Computed values

Q: What does derived from the RPA on formation and cohesion (on PBEsol's orbitals) give for BaAl4 (space group I4/mmm)?
A: The formation energy of a compound per Ba atom by the RPA is -1.59 eV.